First-principles data

compound; system; method; remark; result
TiCl4 adsorbed on bare Ti(0001); coverage 0.84 per nm², intact; r2SCAN+rVV10; "partly dissociated, with a bond stretched by over 18%; may include a change of the slab's magnetic state; the slab's magnetism is unchecked; the slab's magnetism is probably much exaggerated; at best metastable, as a reacted form is lower in r2SCAN+rVV10"; "work function shift upon adsorption -0.38 eV; absolute net spin population of the adsorbate from Hirshfeld analysis 1.99 Bohr magnetons"
atomic Cl adsorbed on Al-terminated θ-CuAl2(001) precovered with 21.9 Cu per nm²; lateral cell area: 1.46 nm²; rev-vdW-DF2; "the surface itself rearranges; the layer rearranges into a lower form than its reference; the layer has a lower arrangement that the search missed; the layer is metastable"; "adsorbate-induced work function change 0.10 eV; ω_max of the adsorbate (harmonic) 222 cm⁻¹"